| formula | space group | method | E$_{f}$ [eV atom⁻¹] | lab value |
|---|---|---|---|---|
| NaMgN | P4/nmm | rev-vdW-DF2 | -0.42 | - |
| NaHg$_{2}$O$_{2}$Br | P6$_{2}$22 | r2SCAN | -0.91 | - |
| AgTaO$_{3}$ | F$\bar{4}$3m | r2SCAN | -2.18 | - |
| ZnIn2S4 | R3m | HSE06+D3 | -0.72 | - |
| MgSnF4 | P-1 | r²SCAN+rVV10 | -3.14 | - |
| LaSnI5 | Cmcm | r²SCAN+rVV10 | -1.15 | - |
| BaZnP | P6$_{3}$/mmc | PBE | -0.71 | - |
| Cs$_{2}$MgH$_{4}$ | I4/mmm | r²SCAN+rVV10 | -0.36 | - |
| pašavaite (Pd$_{3}$Pb$_{2}$Te$_{2}$) | - | r²SCAN+rVV10 | -0.40 | - |
| PdTiTe$_{2}$ | Pmn2$_{1}$ | PBEsol | -0.59 | - |
| MoGeSi | P4/nmm | r2SCAN | -0.31 | - |
| Ag$_{2}$CuAsS$_{4}$ | I$\bar{4}$ | r2SCAN | -0.19 | - |
| TaH | I$\bar{4}$m2 | r2SCAN | -0.20 | - |
| Lu$_{2}$CBr$_{2}$ | P$\bar{3}$m1 | HSE06+D3 | -1.51 | - |
| KNaTe | P6$_{3}$mc | r2SCAN | -1.18 | - |
| ZrP$_{2}$S$_{6}$ | P4$_{2}$/m | r²SCAN+rVV10 | -0.80 | - |
| Ba$_{2}$Ge$_{2}$HF | Amm2 | r2SCAN | -1.45 | - |
| ZrSnTe | P4/nmm | r²SCAN+rVV10 | -0.82 | - |
| RbCl$_{3}$ | I4/mcm | r2SCAN | -1.19 | - |
| Lu2Se2ClF | P21/m | r²SCAN+D4 | -2.71 | - |
| ScOCl | Cmcm | r²SCAN+rVV10 | -3.32 | ScOCl (Pmmn): formation enthalpy -957.3 kJ/mol (298 K) |
| Zn$_{3}$F$_{7}$ | Cmmm | PBEsol | -1.99 | - |
| Ag$_{3}$BiO$_{3}$ | I4$_{1}$ | r2SCAN | -0.56 | - |
| K3RhH4F10 | P-1 | r²SCAN+rVV10 | -2.23 | - |